Simulation summary

Task: estimate the rev-vdW-DF2 result for SiHCl2 on Si-terminated CoSi2(111) with 1.8 preadsorbed PF3 per nm² (1.12 nm² surface supercell).
Answer: shortest Si–Co bond length between adsorbate and surface 2.31 angstrom, nearest-neighbor distance from adsorbate Si to surface Si 2.86 angstrom, Cl–Si bond length in the adsorbate 2.11 angstrom and Si–H bond length in the adsorbate 1.50 angstrom

Q: What does r2SCAN give for an O atom (bonded to 2 In and 1 Zn; 3.69 Å from the defect) at an O vacancy holding one H (charge +1; as H on metal; the missing O was bonded to 2 In and 2 Zn; nearest metals Zn at 2.2 Å, Zn at 2.3 Å, In at 2.3 Å, In at 2.6 Å and In at 3.0 Å) in a-In-Zn-O (cation ratio In:Zn = 2:1) (remark: not checked against measurements; a learned potential made the glass; without the cell's charged background, about 0.2 eV higher per unit of positive charge; with the core hole its sign may differ)?
A: The initial-state O 1s core-level shift (CLS) from the mean O binding energy in the defect-free film is -0.08 eV and the defect-induced initial-state shift in the O 1s binding energy of the same atom is 0.04 eV.

Task: estimate the PBEsol ΔSCF on r2SCAN+rVV10 geometries result for an F atom (in C2F3O2; bonded to C; one of 3 alike) of the adsorbed product of the step OH* + CF3COOH → O2CCF3* + H2O on hydroxyl-terminated beta-Ga2O3 (010) surface carrying 5.8 OH/nm² at terminal sites and 5.8 OH/nm² at bridging sites (coverage 0.73 × 10¹⁴ cm⁻²) (remark: its lab check passed, but had no case like this; the product may have lower forms).
Answer: F 1s binding energy (referenced to the vacuum level of the adsorbate-free surface, calibrated to one measured line) 693.27 eV

Task: estimate the PBEsol on HSE06 geometries result for an N vacancy with added H (charge 0; 0.3 Å into the amorphous Si3N4 from the interface; nearest its centre are H at 0.0 Å, Si at 1.5 Å and Si at 2.4 Å) in a stack of Si3N4 on Si(001) (remark: atoms' shifts narrowly missed their lab check; one small model of the interface; atoms move off their sites).
Answer: defect-induced initial-state Si 2p core-level shift for one atom 1.5 Å from the defect center -0.53 eV, defect-induced initial-state Si 2p core-level shift for one atom 2.4 Å from the defect center -0.06 eV, defect-induced initial-state N 1s core-level shift for one atom 2.5 Å from the defect center -0.05 eV, defect-induced initial-state Si 2p core-level shift for one atom 2.5 Å from the defect center 0.10 eV, initial-state contribution to the defect-induced N 1s binding-energy shift ΔE_B of an individual atom 2.6 Å from the defect center (algebraically lower of 2 distinct shifts at that distance) -0.04 eV and initial-state contribution to the defect-induced N 1s binding-energy shift ΔE_B of an individual atom 2.6 Å from the defect center (algebraically higher of 2 distinct shifts at that distance) 0.03 eV

Q: What does r2SCAN on HSE06 geometries give for Rh on Hf's site in monoclinic HfO2 in P21/c (charge +2, spin 3/2, about C1 symmetry, nucleus: O with 1 Rh at 2.13 Å and 3 Hf at 2.20 to 2.45 Å, 2.13 Å from the atom with the most spin) (remark: a lower, rearranged state exists; in a test radical the isotropic part was over 25% off the all-electron value)?
A: The isotropic ¹⁷O HFCC is -5.20 MHz and the anisotropic ¹⁷O hyperfine coupling constant b (A∥ = a + 2b) is -2.42 MHz.

Q: What does ωB97X-D3(BJ) give for the reactant complex of the gas-phase protolysis MoH2(EtCp)2 + HI → MoH2(EtCp)I + EtCpH (singlet; EtCpH: 1-ethylcyclopentadiene)?
A: The molar entropy at 298 K and 1 bar referenced to the isolated reactants is -143.7 J/(mol K) and the Hirshfeld fragment charge (first reactant) is 0.10 e.

Task: estimate the rev-vdW-DF2 result for the band of the Si-O stretch of OH bonded to Si (one mode per cell) at the reacting site after the step O-H* + O-MoO2Cl* → (O)2MoO2* + HCl (earlier: MoO2Cl2 binds at O-H and loses Cl as HCl) on Si(100)-(2×1), with one OH and one H on each dimer, and every OH on the same side of the row (1.2 nm² cell) (remark: the product may have lower forms).
Answer: harmonic wavenumber 767 1/cm

Task: estimate the r2SCAN result for an O atom (bonded to 4 In; 3.38 Å from the defect) at an O vacancy holding one H (charge -1; as H on metal; the missing O was bonded to 4 In; nearest metals In at 2.0 Å, In at 2.3 Å, In at 2.3 Å, In at 2.3 Å and In at 3.6 Å) in a-In-Ga-O (cation ratio In:Ga = 3:1) (remark: not checked against measurements; a learned potential made the glass; it may ionize in a larger cell; metals trap two of the electrons, and in HSE06 such forms are almost never as stable as charge +1; without the cell's charged background, about 0.2 eV higher per unit of positive charge; with the core hole its sign may differ).
Answer: initial-state O 1s core-level shift (CLS) from the mean O binding energy in the defect-free film 0.01 eV and defect-induced initial-state shift in the O 1s binding energy of the same atom 0.09 eV

Q: What does PBE0-D3(BJ)/SMD//B3LYP-D4 give for the aqueous oxidation of the Si-Si bond of SiH2(NH2)-SiH3 (a cluster model of silicon-rich nitride) by peracetic acid (1 M etchant, +3 explicit H2O, multi-step oxidation) (remark: this method missed its lab check; no saddle was found, so a constrained structure stands in for it)?
A: The ΔG‡(TS1) vs. separated reactants (Si–O formation, 25 °C) is 22.3 kJ mol⁻¹.

Task: estimate the HSE06 result for a N atom occupying a C lattice site neighboring a Si-on-C antisite in 4H-carborundum in P63mc (4H polytype, charge 0, spin 1/2, on the hexagonal site of C and the quasi-cubic site of C, about Cs symmetry, nucleus: C with 4 Si at 1.88 to 1.89 Å, 5.26 Å from the atom with the most spin) (remark: this charge is never the stable one).
Answer: A(¹³C) principal value (smallest in magnitude) 18.2 MHz, principal ¹³C hyperfine coupling constant of intermediate magnitude 18.3 MHz, largest-magnitude principal value of the ¹³C hyperfine tensor 18.8 MHz and core-polarization contribution to the ¹³C isotropic hyperfine coupling constant 0.60 MHz

Q: What does r2SCAN+rVV10 give for antipolar o-HfO2 (Pbca) with 1.56% anion-site C doping compensated by V_O on 1.56% of O sites (supercell of Hf32CO62, σ_ij = 0 for all components)?
A: The Bader charge of Hf (average) is 2.71 e, the Bader charge of O (average) is -1.37 e and the Bader charge of C (average) is -1.97 e.

Task: estimate the PBEsol on HSE06 geometries result for a Mn atom occupying a Ga lattice site neighboring interstitial Be in hexagonal gallium mononitride (charge +1, spin 5/2, about Cs symmetry, nucleus: Be with 3 N at 1.66 to 1.72 Å, 4 Ga at 2.27 to 2.61 Å and 1 Mn at 2.28 Å, part of the defect, 2.28 Å from the atom with the most spin).
Answer: ⁹Be isotropic hyperfine interaction constant a 0.33 MHz, ⁹Be anisotropic hyperfine parameter b (A∥ = a + 2b) -0.78 MHz, beryllium-9 nuclear quadrupole coupling constant (NQCC) 1.69 MHz and Voronoi atomic spin population ρ 0.034 electrons

Task: estimate the PBEsol on r2SCAN geometries result for Ca diffusion via vacancies in orthorhombic NiSi (nickel monosilicide) in Pnma (at a Si lattice site with a paired Si vacancy, cell axes ordered b < a < c, rich limits bounded by the pure elements or by spontaneously forming vacancies, no competing compounds included) (remark: the same calculation in r2SCAN missed its lab check; an upper bound; diffusion in real samples may be far faster).
Answer: activation energy of diffusion with equilibrium vacancies, Ni-rich 1.64 eV and activation energy of diffusion with equilibrium vacancies, Si-rich 2.82 eV

Q: What does PBEsol give for polar o-ZrO2 co-doped with cation-site Al (3.12%) and anion-site Cl (1.56%) (stress-free, one Zr31AlO63Cl SQS, monodomain, 1 = long axis, 3 = polarization direction with fluorite as the nonpolar reference) (remark: not checked against measurements)?
A: The second-order elastic constant C11 is 331 GPa, the second-order elastic constant C22 is 365 GPa, the second-order elastic constant C33 is 357 GPa, the second-order elastic constant C23 is 122 GPa, the second-order elastic constant C13 is 98 GPa and the second-order elastic constant C12 is 131 GPa.

Q: What does HSE06 give for an Al atom occupying a Zr lattice site neighboring a Ta atom occupying a Hf lattice site in ordered Hf0.5Zr0.5O2 in Pc (polar orthorhombic phase, Hf and Zr in alternate (001) planes, charge +1, spin 1/2, about C1 symmetry, nucleus: Zr with 7 O at 2.04 to 2.30 Å, 3.67 Å from the atom with the most spin) (remark: hardly checked against measurements for such a metal; a lower, rearranged state exists; the isotropic part is numerically unsure by about 3 MHz; the isotropic part lacks core polarization)?
A: The a_iso(⁹¹Zr) is 2.71 MHz.

Q: What does r2SCAN + one-dimensional multiphonon theory with HSE06 coupling give for a vanadium atom occupying a Ge lattice site in rutile germanium oxide in P42/mnm (total magnetization (μB): 1 for q = 0, 2 for q = -1) (remark: other routes probably dominate; such values missed their lab check badly, and real capture can be far faster)?
A: The σ_n (direct multiphonon, 300 K, q = 0) is 1.2e-21 cm² and the σ_p(T = 300 K) for direct multiphonon capture of a hole at a defect of charge -1 is 1.5e-24 cm².

Q: What does HSE06 give for interstitial Ga in zincblende gallium monoarsenide in F-43m (minimum-energy configuration at every charge state)?
A: The change in charged-state formation energy at E_F = VBM, q = +1, hydrostatic ΔV/V = -1.5% is 144 meV, the change in charged-state formation energy at E_F = VBM, q = +1, hydrostatic ΔV/V = +1.5% is -138 meV, the strain-induced shift in formation energy under -2% in-plane biaxial strain on (001), q = +1, E_F = E_VBM is 304 meV, the strain-induced shift in formation energy under +2% in-plane biaxial strain on (001), q = +1, E_F = E_VBM is -71 meV, the change in defect formation energy at -1% strain under uniaxial stress along [110], charge state +1, Fermi level at the VBM is 112 meV and the change in defect formation energy at +1% strain under uniaxial stress along [110], charge state +1, Fermi level at the VBM is -20 meV.

Q: What does RPBE//rev-vdW-DF2 give for Mo(N(CH3)2)4 adsorbed on Mo(321) precovered with 5.4 CH3 per nm² (1.67 nm² surface supercell) (remark: the same calculation in rev-vdW-DF2 missed its lab check on clean surfaces; the layer rearranges into a higher form than its reference, and a lower one may exist; the search may have missed a lower arrangement of the layer)?
A: The adsorption energy (negative values indicate binding) is 2.21 eV.

Q: What does PBEsol ΔSCF on r2SCAN+rVV10 geometries give for a surface Al atom (bonded to 7 Al, and to Cl of the adsorbate; 0.3 Å above the adsorbate-free surface's top heavy atom) beside intact adsorbed WCl5 on clean Al(111) (coverage 0.91 × 10¹⁴ cm⁻²) (remark: its lab check passed, but had no case like this; may be in another magnetic state)?
A: The Al 2p3/2 core-level binding energy relative to E_F (calibrated against one experimental peak) is 72.99 eV and the Al 2p3/2 BE shift from the substrate signal is 0.35 eV.

Q: What does r2SCAN on HSE06 geometries give for a Cr atom occupying an Al lattice site in w-aluminium nitride (charge +2, spin 1/2, about Cs symmetry, nucleus: N with 1 Cr at 1.80 Å and 3 Al at 1.97 to 1.99 Å, 1.8 Å from the atom with the most spin, mean of 2 alike)?
A: The ¹⁴N nuclear quadrupole coupling constant is -0.94 MHz and the Voronoi atomic spin population ρ is -0.012 electrons.

Q: What does optB88-vdW//rev-vdW-DF2 give for the CHCHCCHC adsorbate on the Si termination of HfSi(210) (axis convention b < c < a) (remark: the same calculation in rev-vdW-DF2 missed its lab check)?
A: The formation energy referenced to gas-phase CH4 and H2 is 5.48 eV.

Q: What does DD-r2SCAN give for a Ni atom occupying an Al lattice site in alpha-aluminium oxide (total magnetization (μB): 1 for q = 0, 2 for q = -1) (remark: a lower electronic state was found; such values missed their lab check)?
A: The reorganization energy in charge state 0, from the optimized geometry of charge state -1 is 1.28 eV, the Huang–Rhys factor S for relaxation in charge state 0 from the geometry of charge state -1 is 17, the effective phonon energy ħΩ in charge state 0, along the 0/-1 configuration coordinate is 64 meV, the reorganization energy in charge state -1, from the optimized geometry of charge state 0 is 1.49 eV, the Huang–Rhys factor S for relaxation in charge state -1 from the geometry of charge state 0 is 21 and the effective phonon energy ħΩ in charge state -1, along the 0/-1 configuration coordinate is 65 meV.

Task: estimate the r2SCAN result for an In atom (bonded to 6 O; 2.99 Å from the defect) at interstitial H (charge -1; as a hydroxyl; nearest metals Ga at 2.4 Å, Ga at 2.4 Å, In at 3.0 Å, In at 3.0 Å and Zn at 3.3 Å) in amorphous multicomponent oxide with In, Ga and Zn cations in a mole ratio of 3:1:1 (remark: not checked against measurements; a learned potential made the glass; metals trap two of the electrons, and in HSE06 such forms are almost never as stable as charge +1; includes a lasting rearrangement of the glass; without the cell's charged background, about 0.2 eV higher per unit of positive charge; with the core hole its sign may differ).
Answer: initial-state In 1s core-level shift (CLS) from the mean In binding energy in the defect-free film -0.07 eV and defect-induced initial-state shift in the In 1s binding energy of the same atom -0.13 eV

Q: What does rev-vdW-DF2 give for the outward N diffusion step at the Ti5Si3(0001) surface terminated by Si and Ti (2.1 N nm⁻², initial state: lowest-energy site 2.15–4.3 Å deep, final state: lowest-energy site ≤ 2.15 Å deep) (remark: not checked against measurements)?
A: The zero-point-exclusive overall barrier height is 3.29 eV, the change in the energy barrier on including zero-point energy is -0.02 eV and the pre-exponential factor k_0 of the rate coefficient at 300 °C is 7.8e+12 s⁻¹.

Task: estimate the optB88-vdW//rev-vdW-DF2 result for the reaction Al(iPr-amd)Cl2* → Al(iPr-amd)Cl* + Cl* on Al/Cu-terminated η2-CuAl(001) (axes b < c < a) (iPr-amd: N,N'-diisopropylacetamidinate) (remark: this method puts whole depositions too far uphill).
Answer: energy change of the surface reaction, each species adsorbed on its own -0.60 eV

Q: What does r2SCAN give for an O atom (bonded to 2 In and 2 Ga; 2.77 Å from the defect) at interstitial H (charge -1; as a hydroxyl; nearest metals Zn at 2.5 Å, In at 2.6 Å, In at 2.7 Å, In at 2.7 Å and In at 2.7 Å) in a-InGaZnO4 (cooling rate 3 K/ps) (remark: such values missed their lab check; a learned potential made the glass; metals trap two of the electrons, and in HSE06 such forms are almost never as stable as charge +1; includes a lasting rearrangement of the glass)?
A: The ¹⁷O NMR quadrupolar coupling parameter C_Q is -1.63 MHz and the electric-field-gradient (EFG) asymmetry η is 0.26.

Q: What does RPBE give for Al/Ir(111) (single adatom, 3% biaxial tensile strain) (remark: not checked against measurements)?
A: The lowest-barrier direction's hop activation energy is 0.321 eV.

Task: estimate the harmonic transition-state theory on rev-vdW-DF2 result for Si2Cl6* dissociation to SiCl2SiCl3* + Cl* on the (10-12) face of Si-terminated NbSi2 carrying 3.3 N(CH3)2 per nm² (1.53 nm² surface supercell) (remark: this method missed its lab check on clean surfaces' barriers; the layer rearranges into a higher form than its reference, and a lower one may exist; the search may have missed a lower arrangement of the layer; getting through the layer probably has a higher barrier; may be too fast, as any rise to the separated fragments isn't counted).
Answer: log10 of the reactive sticking coefficient at 300 °C, neglecting site blocking by the layer -0.6

Task: estimate the r2SCAN result for B on Si's site next to La on Hf's site in HfSiO4 in I41/amd (in its lowest form at each charge) (remark: not checked against measurements).
Answer: (-/0) defect level above the top of the valence band 0.55 eV, linear pressure coefficient of ε(0/-1) − E_VBM -7 meV/GPa and shift per unit pressure of the (0/-1) trap depth measured from the conduction band edge, E_C − E_T 32 meV/GPa

Q: What does r2SCAN give for ZrO2 (polar orthorhombic Pca2₁) doped with Er on 6.25% of the cation sublattice and charge-balanced by vacancies on 1.56% of O sites (film orientation (111), biaxial strain -2%, one Zr30Er2O63 SQS, switching path: uniform, via tetragonal) (remark: not checked against measurements)?
A: The activation barrier for ferroelectric switching is 27.3 meV per formula unit, the end-point energy difference of the switching path (final minus initial) at fixed dopant arrangement is 13.6 meV per formula unit and the P_sp (half the switching charge along c) is 49.2 μC/cm².

Task: estimate the binary-encounter-Bethe (BEB) theory on Hartree-Fock orbitals with an ωB97M-V threshold result for gaseous BMe2(SiMe3) (name: dimethyl(trimethylsilyl)borane) (remark: not checked against measurements).
Answer: energy of the electron-impact ionisation cross-section maximum 70 eV

Q: What does HISS give for an O vacancy near the interface of Al2O3 on SiO2 on Si(001) (1.4 Å into the amorphous SiO2 from interface 4, the lower (001) face of Si against SiO2, at a site bonded to 2 Si, Fermi level at the VBM of Si, against O2 molecules) (remark: one site in one model; includes a wider rearrangement of the stack; not checked against measurements)?
A: The formation energy (q = +2) is 6.18 eV.